First-principles data

| Crystal | System | Method | Remark | Result |
|---|---|---|---|---|
| C vacancy near the interface of SiO2 on 4H-SiC(11-20) | 0.8 Å into the 4H-SiC from interface 2, at a site bonded to 1 O + 3 Si | TASK | one site in one model; not converged with the cell's size; a charge may be bound only by the small cell; an unsure charge correction; the same calculation in HSE06 missed its lab check | transition level above valence band of 4H-SiC (-3/-4) 2.87 eV |
| O-vacancy defect near the Al2O3–4H-SiC(0001) interface | a-Al2O3/4H-SiC(0001) Si-face, interface 1, 2.9 Å into the a-Al2O3, site bonded to 3 Al | r2SCAN | one site in one model; a metastable level in HSE06; includes a wider rearrangement of the stack; not converged with the cell's size; a lower structure may be missing; the same calculation in HSE06 missed its lab check | transition level above valence band of 4H-SiC (+2/+1) 2.08 eV |